Computed values

Experiment gives O2Si (P3121) a band gap of 9.0 eV (quartz, approximate). α-quartz O2Si was studied in HSE06@PBE, where its calculated largest gap near EF equals 7.540 eV and its calculated highest occupied to lowest unoccupied eigenvalue gap equals 7.540 eV.

Within r²SCAN+D3(BJ), a 2D slab of GaSbSe2Te (space group R3m, rhombohedral) (2 layers) (remark: doubtful) is found to have an electron affinity of 5.4 eV.

Within GGA-PBEsol, a (110) slab of AlMn2Ta (space group Fm-3m, cubic) (4.2 Å film) is found to have an average nearest-neighbor distance ⟨dNN⟩ of 2.443 Å, an extent of the slab's atomic coordinates along the surface normal of 2.476 Å and a shortest interatomic distance of 2.411 Å.

In experiments on Na3Sb (hexagonal, P63/mmc), the electron affinity is 2.5 eV (n-type photocathode). Within HSE, the (0001) surface of hexagonal Na3Sb (space group P63/mmc) (14.2 Å film) is found to have an electron affinity of 2.0 eV.

Within r²SCAN+rVV10, a 2D slab of SSeSn (space group P6_3mc, hexagonal) (4 layers) (remark: doubtful) is found to have a VBM depth below vacuum of 6.7 eV.

A N substitutional on C (site 2 of 5) in C5GeSn6 (space group P3m1, trigonal) (20% N) was studied in vdW-DF-cx (remark: doubtful: the average over energy may be far from the value at the Fermi level itself, and can even change the other way), where its DOS within ~0.4 eV of EF equals 0.286 states/eV per atom.

A neutral Si vacancy (site 2 of 5) in GeN8Si5 (space group Pm, monoclinic) (28-atom cell) was studied in rVV10, where its M_tot per cell equals 3.999 Bohr magnetons and its maximum spin magnetic moment on a single atom equals 0.653 Bohr magnetons.

A (010) slab of Ge3Si2Sn (space group Imm2, orthorhombic) (12.1 Å film, hydrogen-capped) was studied in SevenNet-0 (machine-learned potential), where its E_surf with the bulk solid and H2 molecules as reference states equals 0.063 J/m^2.

Within rev-vdW-DF2, a 2D slab of MgO2Pb (space group P4mm, tetragonal) (1 layer) is found to have a cleavage energy of 0.2 J/m^2.

Within PBE+D3(BJ), a neutral H interstitial in S3Sn2Te (space group R-3m, rhombohedral) (24-atom cell, from the pure elements) (remark: doubtful: it includes the strain energy of another functional's geometry) is found to have a formation energy of 0.1 eV.

INTa (space group P3m1, trigonal) was studied in vdW-DF-cx, where its DOS within ~0.4 eV of EF equals 0.490 states/eV per atom.

A Pb substitutional on Ti in HfN2Ti (space group P4/mmm, tetragonal) (1 in 8) was studied in optB88-vdW, where its DOS within ~0.4 eV of EF equals 0.361 states/eV per atom.

Within HSE, a (010) slab of CdO6V2 (space group C2/m, monoclinic) (3.6 Å film) is found to have a calculated electronic band gap of 4.1 eV.

When CdGaInS4 (trigonal) is measured, the density is 4.455 g/cm³ (X-ray density). Within r²SCAN, CdGaInS4 (space group Ama2, orthorhombic) is found to have a density of 4.065 g/cm³, an average nearest-neighbor distance ⟨dNN⟩ of 2.333 Å, a lattice parameter a of 8.182 Å, a b lattice parameter of 8.173 Å, a c-axis lattice parameter of 10.39 Å and an average distance from In to its 4 nearest neighbors of 2.500 Å.

As measured, AlTa (phase not stated) has a formation enthalpy of -19.2 kcal/mol (298 K). Within r²SCAN, AlTa (space group P-6m2, hexagonal) (remark: doubtful: it includes the strain energy of another functional's geometry) is found to have a ΔHf of -0.2 eV/atom.

In experiments on CoSi (P213), the formation enthalpy is -24 kcal/mol (FeSi type). B20 CoSi (space group P213) was studied in SCAN (remark: doubtful: it includes the strain energy of another functional's geometry), where its ΔHf equals -0.5 eV/atom.

Experiment gives bulk In2O3 (corundum (α), R-3c) an optical gap of 3.7 eV. Within HSE06@PBE, the (0001) surface of corundum-type In2O3 (space group R-3c) (7.4 Å film) is found to have a calculated electronic band gap of 3.0 eV.

Within PET-MAD-S 1.6 (machine-learned potential), a neutral W-on-Nb antisite in NbWS2Se2 (space group P-6m2) (24-atom cell, from the pure elements) (remark: doubtful: it includes the strain energy of another functional's geometry) is found to have a formation energy of 0.7 eV.

A slab model of the (11-20) surface of GeTe (about 8 Å thick, with Sn for the outermost Ge) was studied in rev-vdW-DF2, where its calculated minimum direct energy gap equals 0.251 eV.

Within SevenNet-0 (machine-learned potential), Cd5S2Se2Te (space group I-4m2, tetragonal) (remark: without LO-TO splitting) is found to have a top zone-centre optical mode of 241 cm⁻¹.

The (11-20) surface of GaAlN2 (space group P3m1) (7.9 Å film) was studied in GGA-PBE, where its surface energy per unit area equals 1.9 J/m^2.

As2BIn3Sb2 (space group Amm2, orthorhombic) was studied in GGA-PBEsol, where its volume equals 27 Å^3/atom.

In5Sb2As3 (space group C2) was studied in PET-MAD-S 1.6 (machine-learned potential), where its volume equals 31 Å^3/atom.

A sheet of NbMoS4 (space group C2/m) (1 layer) was studied in PBE+D3(BJ), where its cleavage energy equals 0.6 J/m^2.